With HSE06 on r²SCAN geometries, we obtain for an O atom (bonded to 4 Zn at 1.93 to 2.02 Å) in amorphous mixed oxide of indium, gallium and zinc in the atomic proportions 1:1:4 (quenched sample no. 1, free of defects) (remark: such values missed their lab check; a learned potential made the glass) an oxygen-17 quadrupolar coupling C_Q of -2.73 MHz. Calculations on the reaction Al* + 3 F* + Al(CH3)3(g) → AlF2(CH3)(g) + AlF(CH3)2(g) at the added Al atom (originally bonded to 5 F) on α-AlF$_{3}$(01$\bar{1}$2) with one extra AlF$_{3}$ formula unit (lateral cell area of 1.92 nm²) with RPBE//r²SCAN+rVV10 (remark: r2SCAN+rVV10 missed its lab check on which materials etch) yield an overall reaction energy, normalised to the number of atoms removed of 1.39 eV. Calculations on the 180° domain wall on (100) in polar orthorhombic (Pca21) HfO2 (with the tetragonal pattern reversed and the polar layers in register, strained across the polar axis by 0% along a and +3% along b) with r²SCAN+rVV10 (remark: not checked against measurements) yield a calculated VBM–CBM gap (of a single domain, on the supercell's k-mesh) of 4.91 eV, a calculated VBM–CBM gap (with the walls, on the supercell's k-mesh) of 4.89 eV, a VBM position relative to the single-domain VBM of -0.03 eV and a conduction band minimum relative to that of a single domain of -0.05 eV. Calculations on the surface reaction CH$_{3}$NCH_ads → CH$_{3}$N_ads + CH_ads on NbSi$_{2}$(10$\bar{1}$2), Si termination with harmonic transition-state theory on r²SCAN+rVV10//rev-vdW-DF2 (remark: the same calculation in rev-vdW-DF2 missed its lab check on barriers) yield a log10(k$_{f}$/s⁻¹) at 200 °C of 6.8, a log10(k$_{f}$/s⁻¹) at 300 °C of 7.9, a log10(k$_{f}$/s⁻¹) at 400 °C of 8.8 and a common logarithm of the rate constant of the back reaction in s⁻¹ per site, at 300 °C and unit coverages of -3.2. With rev-vdW-DF2, we obtain for Rh(CO)$_{2}$(ads) on RhAl(110) with Al/Rh termination a sum of net atomic Bader charges over the adsorbate of -1.17 e, a work function shift on adsorption at 1 adsorbate per 1.01 nm² of 0.32 eV and a highest adsorbate normal-mode frequency (harmonic approximation) of 1851 cm-1. With ωB97X-D3(BJ), we obtain for gaseous SrMe2 (name: dimethylstrontium) a Sr–C distance (center to ligand) of 2.534 Å and a C–Sr–C valence angle of 121 degrees. With LDA + Kubo-Greenwood on PBEsol geometries, we obtain for randomly distributed substitutional P on Al sites in aluminum (Al) in No. 225 (mean over directions with stationary atoms, 5.8 defects for every 100 sites of the host lattice) (remark: not checked against measurements) an electrical resistivity in the T → 0 limit of 11.3 μΩ-cm and a ρ$_{res}$/c (c = defect concentration) of 2.0 μΩ cm per % of sites. Calculations on complex of one Ni atom on an Si site and one Si vacancy in nickel monosilicide (NiSi) in No. 62 with RPBE (remark: not checked against measurements; its lowest form is Ni vacancy plus 2 × Ni on Si's site) yield a complex binding energy (energy cost of separating the pair) for Ni vacancy and 2 × Ni on Si's site of 1.44 eV. With r²SCAN + Boltzmann transport with a constant relaxation time, we obtain for Ni3Sn-type La$_{3}$Al in No. 194 (crystal structure from r2SCAN) (remark: this method missed its lab check on Hall coefficients for a constant mean free path; a component's sign depends on the scattering that is assumed) an ordinary Hall coefficient for B ∥ a and ω$_{cτ}$ ≪ 1 at 295 K (R$_{H}$ < 0 for electrons) of 0.090 ×10⁻¹⁰ m³/C, a normal Hall coefficient at 295 K in a weak magnetic field parallel to c (negative for n-type conduction) of -3.04 ×10⁻¹⁰ m³/C and a low-field ordinary Hall constant at 295 K, averaged over field directions (positive if hole-like) of -0.953 ×10⁻¹⁰ m³/C. With r²SCAN+SOC + Boltzmann transport with a constant relaxation time, we obtain for LiAg$_{2}$Ge in No. 225 (crystal structure from r2SCAN) (remark: the same calculation in r2SCAN missed its lab check on Hall coefficients for a constant mean free path) an ordinary R$_{H}$ (295 K, B → 0) of 1.94 ×10⁻¹⁰ m³/C. Calculations on C substituting for Si in alpha-quartz silica in No. 154 (net spin moment: 1 μB for charge +1, 0 μB for charge 0) with HSE06 (remark: other motions may carry the capture; one vibration describes it poorly; from an extrapolated curve; such barriers missed their lab check, and real ones can be far lower) yield a ΔE$_{b}$ for e⁻ capture (Marcus), initial charge state +1 of 1.96 eV. With PBEsol on rescaled r²SCAN geometries, we obtain for a free-standing (100) slab, 1.02 nm thick, of scandium trialuminide (Al$_{3}$Sc) in No. 221 (ordered array of 6 oxygen adatoms per nm² on the upper face of 5 atomic layers ending in aluminum on both sides) (remark: not checked against measurements) an adsorption energy per O atom relative to ½ O$_{2}$ (negative = bound, no ZPE) of -3.85 eV.